Simulation summary

With r2SCAN+U, we obtain for Ni9O10 (P-1) a calculated band gap of 0.23 eV. With r2SCAN+rVV10, we obtain for MgZn2P2 (I-42d) a calculated band gap of 1.55 eV.